- O$_{8}$Ti$_{3}$Zn$_{2}$ (P$\bar{1}$), gap: G0W0, wavelength: 589, thickness: 500: r2SCAN with independent particles and G0W0's gap, at 589 nm index of refraction at λ = 589 nm (if hν is below the direct bandgap) 2.21, optical birefringence at λ = 589 nm (provided ħω is below the direct bandgap) 0.221
- In2SbTe (R-3m): r2SCAN+rVV10 shear modulus 29 GPa, E-modulus 74 GPa
- Na2S3 (Imm2): r2SCAN+rVV10 E$_{f}$ -0.80 eV atom⁻¹; vs experimental value: Na2S3 (phase not stated): formation enthalpy -103.4 kcal/mol, or -0.8968 eV/atom (298 K)
- Al$_{3}$Ga$_{3}$Os$_{5}$Ru$_{4}$Si$_{9}$ (P$\bar{1}$): r²SCAN E$_{f}$ -0.54 eV atom⁻¹
- Ge$_{4}$Nd$_{2}$NiRh$_{3}$ (P$\bar{4}$m2): r²SCAN superconducting gap variation over the Fermi surface (r2SCAN) 32 %, intrinsic coherence length ξ$_{0}$ 47 nm, r2SCAN London penetration depth λ$_{L}$ in the clean limit 84 nm, λ⟨ω²⟩ (r2SCAN) 221 meV², logarithmic moment ω$_{log}$ of the Eliashberg spectral function at the r2SCAN level 14.1 meV
- tetragonal SrCu₂SiTe₄ (I4̄2m): HSE06 E$_{f}$ -0.57 eV atom⁻¹
- MgNiZn (Cmcm): r2SCAN, quasi-harmonic to first order r²SCAN orientation-averaged coefficient of linear thermal expansion at room temperature 18.4 ppm/°C, r2SCAN Grüneisen parameter γ at room temperature 1.83, α$_{V}$ B$_{T}$ (300 K, r²SCAN) 5.13 MPa/K
- Gd$_{2}$O$_{4}$Sr (Pnma): r²SCAN mass density 7.31 g/cm^3, energy above the lowest-energy combination of other phases -1 meV atom⁻¹, cohesive energy 6.54 eV atom⁻¹
- O$_{3}$SeSr (P2$_{1}$/m): G0W0@r2SCAN, before the exciton computed E$_{g}$ (G0W0, no excitonic correction) 6.37 eV
- Cd$_{4}$Hg$_{2}$Rb$_{2}$Te$_{7}$ (P4$_{2}$nm): HSE06 computed E$_{g}$ 1.74 eV
- GaI$_{3}$InTl (P2$_{1}$/m), start: r²SCAN: GW (G0W0@r2SCAN) computed E$_{g}$ 2.62 eV
- B$_{3}$GeK (R$\bar{3}$m): r²SCAN volume 13.4 Å3/atom